O-vacancy defect near the SiO2–4H-SiC(11-20) interface, 2-coordinated site (all Si) in amorphous SiO2, 2.0 Å away from interface 1 / HSE06 (remark: one site in one model; a metastable level; the defect moves or rebonds away from this site; a nearby site is lower; a lower state of another sort isn't counted; the carrier is trapped on other atoms nearby; not converged with the cell's size; this method missed its lab check; includes rebonding) / optical transition level for charge -1 → -2 above E_V of 4H-SiC 3.23 eV / optical transition level for charge -2 → -1 above E_V of 4H-SiC 1.35 eV / 1D configuration coordinate offset ΔQ, charge states -1/-2 7.5 amu^½ Å